Computed values

Compound & Symmetry & System & Theory & Remark & Result \\
\hline
BaSn₂IF₅ & Pmma & holes & HSE06 + spin-orbit coupling & - & thermopower at 300 K for a doping level of 1e+21 cm⁻³ 17 uV/K \\
HfCrGe & Pnma & - & r²SCAN + spin-orbit coupling & - & magnetocrystalline anisotropy coefficient 0.15 MJ/m³; E_MAE 0.046 meV per magnetic atom \\
CaGeO₃ perovskite & Pnma & Geᵢ center & r²SCAN with HSE06 band edges & further charges may be stable & (2+/0) defect level below the bottom of the conduction band 0.31 eV \\
CH₁₀AlFN₂O₆P₂ & Cmcm & Si(Al) center, in equilibrium with the phases into which the crystal would decompose & r²SCAN+rVV10 with HSE06 band edges & - & formation energy E_f of the defect with charge 0 for a Fermi level at the top of the valence band 3.20 eV \\